{"compound": "TaNb3C2S4", "system": "sheet", "method": "rev-vdW-DF2", "remark": "doubtful: it includes the strain energy of another functional's geometry", "ΔE_mix vs. isostructural 2D Nb2CS2 and 2D Ta2CS2 [meV per atom]": -1.822}
{"compound": "C1 Nb1 S2 Ta1", "system": "sheet", "method": "WC", "remark": "doubtful: it includes the strain energy of another functional's geometry", "ΔE_mix vs. isostructural 2D Nb2CS2 and 2D Ta2CS2 [meV per atom]": -2.244}